DFT results

compound & symmetry & method & Fermi-level density of states [per eV per atom] \\
\hline
Hf3TaNi2 & Fmm2 & r²SCAN & 0.74 \\
Au9In4 & P-43m & r²SCAN & 0.13 \\
Sr2Pd4Sn3As & P-4m2 & r²SCAN & 0.44 \\
Pt4GaBi5 & C2/m & r²SCAN & 0.42 \\
SrSnSb2 & I4/mcm & r2SCAN+rVV10 & 0.14 \\
Mg3Pd12In & P4/mmm & r²SCAN & 0.85 \\
Ag5Zn6Ga & Immm & r²SCAN & 0.23 \\
LaY2Cu & P4/mmm & r²SCAN & 1.20 \\